## the gas-phase dissociative ionization e⁻ + IrO2H → IrO2 + H⁺ + 2 e⁻
CCSD(T)//ωB97X-D3(BJ) results
remark: not checked against measurements; some of this molecule's thresholds have a large triples correction
thermodynamic threshold (T = 0 K): 17.12 eV

## amorphous hydrogenated silicon carbide (a-SiC:H) containing 42 at.% hydrogen (Si40C44H60 model), reaction Si-Si + H2O → Si-OH + H-Si of one molecule with one Si-Si bond, at one 2.41 Å bond picked as typical, with the attacked Si bonded to 3 C and 1 Si, and the leaving Si to 3 C and 1 Si at angles of 100°, 104° and 118° to the bond
r2SCAN+rVV10 results
remark: the glass is a bond-switching model
zero-point energy correction to the pre-reaction complex energy (relative to the free gas and the empty glass): 0.06 eV
ΔZPE of reaction (vs. free molecule + bare glass): 0.07 eV

## Al (Fm-3m), Bi on Al's site at the intrinsic stacking fault on (111), relative to the bulk site
RPBE on rescaled r2SCAN geometries (VASP) results
remark: not checked against measurements
relative energy of the site with local hexagonal stacking at a distance of 1.2 Å from the middle of the fault: -0.158 eV
relative energy of the site with local cubic stacking at a distance of 3.5 Å from the middle of the fault: -0.029 eV

## a-Ga2O3, Ga atom (bonded to 4 O; to 5 O without the defect; 3.53 Å from the defect) at an O vacancy holding one H (charge -1; as H on metal; the missing O was bonded to 3 Ga; nearest metals Ga at 1.5 Å, Ga at 1.7 Å, Ga at 2.2 Å, Ga at 2.9 Å and Ga at 3.4 Å)
LAK on r2SCAN geometries results
remark: such values missed their lab check; a learned potential made the glass; metals trap two of the electrons, and in HSE06 such forms are almost never as stable as charge +1; includes a lasting rearrangement of the glass
⁷¹Ga quadrupolar coupling constant C_Q: -11.2 MHz

## surface reaction RuH2(PF3)4_ads + H_ads → RuH(PF3)4_ads + H2_ads on Al-terminated RuAl(100)
RPBE//rev-vdW-DF2 results
energy barrier measured from the isolated adsorbed reactants: 0.24 eV

## isolated neutral K–Zr diatomic system, lowest electronic state found, relative to the separate atoms
scalar-relativistic LDA results
remark: not checked against measurements
two-body interaction energy at 2 Å separation: 1.726 eV
two-body interaction energy at 2.2 Å separation: 0.371 eV
two-body interaction energy at 2.4 Å separation: -0.261 eV
two-body interaction energy at 2.6 Å separation: -0.645 eV
two-body interaction energy at 2.8 Å separation: -0.895 eV

## α-PbO2-type TiO2 with 1 La for Ti and 1 Ta for Ti in 8 formula units, lowest arrangement found, stress-free
r2SCAN+rVV10 results
remark: this method missed its lab check; the rutile cell is partly reconstructed; the α-PbO2-type cell is partly reconstructed; these methods wrongly put other TiO2 phases below rutile; the α-PbO2-type cell's phonons weren't tested
energy relative to rutile: -138.7 meV per formula unit

## uncovered (110) face of tungsten, O atom (in C2H4O; bonded to H and C, and to W of the surface) of reacted acetic acid (split into C2H4O (on W) and O (on W)), coverage 0.88 per nm²
r2SCAN+rVV10 results
remark: other products may be lower
oxygen–hydrogen bond length: 0.97 Å
oxygen–carbon bond length: 1.50 Å
r(O_ads–W_surf): 2.16 Å
height above the topmost non-hydrogen atom of the adsorbate-free surface: 2.2 Å

## solution-phase Si–Br scission by HF (halogen-etched silicon model cluster Si(SiH3)3–Br, water as solvent), 3 further explicit waters, etchant at 1 mol/L, associative path
ωB97M-V/SMD//B3LYP-D4 results
remark: this method missed its lab check; rough, as its top isn't a saddle
overall free-energy barrier ΔG‡ (25 °C, largest climb from the reactants or any earlier minimum): 40.3 kJ/mol
log10 of the pseudo-first-order Eyring rate constant per bond in s⁻¹ at 25 °C and 1 mol/L etchant: 5.7
log_10 of the per-bond second-order Eyring rate constant (M⁻¹ s⁻¹) at 25 °C in the dilute limit: 6.2

## clean (0001) facet of Ru, reaction [C4H4S]* + Ru(tmm)(CO)3 → [C4H4S]Ru(tmm)(CO)2* + CO (Ru(tmm)(CO)3 = tricarbonyl(trimethylenemethane)ruthenium) at a full inhibitor layer of thiophene (bound by thiophene → C4H4S*; 2.5 per nm²), 1.57 nm² cell, gas at 10 Pa
transition-state theory on r2SCAN+rVV10 results
remark: not checked against measurements; an unconfirmed saddle; the product can fall back, so it assumes a further step that takes 1 s; the separated products may be too high; with estimated vibrations
log10 of the site-normalised net rate (s⁻¹) at 150 °C, parallel reactions not considered: 1.7
log10 of the site-normalised net rate (s⁻¹) at 250 °C, parallel reactions not considered: 1.0
log10 of the site-normalised net rate (s⁻¹) at 350 °C, parallel reactions not considered: -0.6

## heavily thallium-doped silicon (Fd-3m, 3.12% of sites substituted, 1.5×10²¹ cm⁻³), periodic array of neutral dopants, at the undoped r2SCAN lattice, no spin-orbit coupling
HSE06 on r2SCAN geometries results
remark: not checked against measurements; the mass is rough, as the band is strongly mixed
carrier group velocity at the Fermi surface divided by that of the pristine host band, corrected for the array's zone folding: 1.01

## barium-doped Hf0.5Zr0.5O2, monoclinic P21/c polymorph, 3.12% cation-site substitution, 1.56% of O sites vacant as compensation, stress-free, one quasi-random Zr16Hf15BaO63 cell
r2SCAN+rVV10 results
monoclinic cell angle: 98.9 deg
average volume per cation: 34.88 Å^3

## Sr-Mo co-doped m-ZrO2 (P21/c), 3.12 cat% Sr and 3.12 cat% Mo, stress-free, one quasi-random Zr30SrMoO64 cell
r2SCAN+rVV10 results
remark: not checked against measurements
mean electronic dielectric constant: 5.00

## GaAs (F-43m), ordered alloy with Al on 1 of 4 Ga sites, neutral Ga3AlAs4 cell of symmetry P-43m, in shear on (111) along [11-2], other stresses relaxed
RPBE results
true (Cauchy) shear stress when sheared by 1.4%: 0.45 GPa
true (Cauchy) shear stress when sheared by 3.5%: 1.09 GPa
true (Cauchy) shear stress when sheared by 7%: 2.06 GPa
true (Cauchy) shear stress when sheared by 10.5%: 2.89 GPa
true (Cauchy) shear stress when sheared by 14%: 3.59 GPa
true (Cauchy) shear stress when sheared by 17.5%: 4.18 GPa

## ferroelectric o-phase (Pca21) Hf0.5Zr0.5O2 (001) layer between two grounded B-terminated ZrB2 (0001) contacts, 8 cation planes thick, ordered alloy, AlB2-type ZrB2 strained to fit the film, abrupt single-domain model, polarization counted from cubic fluorite
PBEsol with a finer k-mesh on r2SCAN+rVV10 geometries results
remark: the same calculation in HSE06 missed its lab check
EC − EF at the interface that the polarisation points away from: 1.71 eV
electron barrier height for polarization directed toward the interface: 2.07 eV
Φp (P pointing away from the interface): 2.37 eV
p-type Schottky barrier with polarisation pointing towards the interface: 2.01 eV

## calcium-doped ZnO, hexagonal BN-like polymorph with planarity enforced, 4.17% cation-site doping, stress-free, one quasi-random Zn46Ca2O48 cell
HSE06 on r2SCAN+rVV10 geometries results
remark: not checked against measurements
valence band top measured from that of the wurtzite phase, using anion alignment: -0.06 eV
ΔCBM vs. wurtzite, anion alignment: 0.04 eV

## a-Si:H (10% H, H12Si108 cell), reaction Si-Si + HF → Si-F + H-Si of one molecule with one Si-Si bond, at one 2.49 Å bond picked for a low transition state, with the attacked Si bonded to 4 Si, and the leaving Si to 4 Si at angles of 82°, 111° and 132° to the bond
r2SCAN+rVV10 results
remark: a learned potential made the glass; some cells of the glass have a lower form
zero-point energy correction to the pre-reaction complex energy (relative to the free gas and the empty glass): 0.03 eV
ΔZPE of reaction (vs. free molecule + bare glass): 0.02 eV

## amorphous SiO2 with 4.1 OH per nm², band of the antisymmetric Si-O stretch of O bonded to two Si (the lower in wavenumber of 2 such; one mode per cell) at the reacting site after the step O-H* + O-SiCl3* → (O)2SiCl2* + HCl (earlier: SiCl4 binds at O-H and loses Cl as HCl), 1.5 nm² cell
PBEsol results
remark: not checked against measurements; one small patch, and a learned potential made the glass; the product may have lower forms
per-cell infrared absorption intensity for light polarized normal to the surface: 150 km/mol

## the reaction NC(O)O* → NCO* + O* on Cu(111)
RPBE//rev-vdW-DF2 results
activation energy (Ea) relative to the adsorbed reactant state: 0.41 eV

## lone indium adatom on suspended monolayer graphene with a single C vacancy whose 3 bordering atoms are all nitrogen substitutionals
r2SCAN+rVV10 results
remark: not checked against measurements
barrier to cross the sheet from its landing position: 5.13 eV

## monoclinic HfO2, point defect Au_Hf, charge 0, spin 1/2, about C1 symmetry, nucleus: O with 2 Hf at 2.07 to 2.10 Å and 1 O at 2.36 Å, with the most spin
r2SCAN on HSE06 geometries results
remark: this charge is never the stable one; in a test radical the isotropic part was over 25% off the all-electron value
a_iso(¹⁷O): -88.9 MHz
axial component of the ¹⁷O hyperfine tensor, (A∥ − A_iso)/2: -111 MHz

## amorphous multicomponent oxide with In, Ga and Zn cations in a mole ratio of 1:3:6, Ga atom (bonded to 5 O at 1.88 to 2.05 Å), defect-free, quenched sample 2
r2SCAN results
remark: such values missed their lab check; a learned potential made the glass
⁷¹Ga quadrupolar coupling constant C_Q: 17.5 MHz
asymmetry ηQ of the quadrupole coupling tensor: 0.44

## Ni_4 on Si(111):CH3, one CH3 per outermost Si atom, unreacted with the surface
HSE06+D3(BJ)//r2SCAN+rVV10 results
remark: the same calculation in r2SCAN+rVV10 missed its lab check; may include a change of the surface itself; an atom lies within the surface; the flat form isn't level
energy of the heaped or upright form less the flat-lying form: 0.34 eV

## amorphous multicomponent oxide with In, Ga and Zn cations in a mole ratio of 4:1:1, In atom (bonded to 5 O at 2.04 to 2.23 Å), defect-free, quenched sample 4
HSE06 on r2SCAN geometries results
remark: such values missed their lab check, which had only other elements; a learned potential made the glass
¹¹⁵In quadrupolar coupling constant C_Q: -219 MHz